Calculated properties

| Compound | Functional | Remark | Energy of the triplet relative to the singlet [kJ/mol] |
|---|---|---|---|
| gaseous Mo(cyclo[NSiH2NHSiH2])(N(CH3)2)3 | PBE0-D3(BJ)//ωB97X-D3(BJ) | - | 28.0 |
| gaseous Ru(SiClF2)Cl3 | PBE0-D3(BJ)//ωB97X-D3(BJ) | - | 0.0 |
| gaseous Mo(CH3CH(CH3)O)(N(CH3)2)3 | r2SCAN-D4//ωB97X-D3(BJ) | - | 21.1 |
| gaseous RhO(CH2CHCH2)(CO)2 | r2SCAN-D4//ωB97X-D3(BJ) | a species has a lower, rearranged form | 25.2 |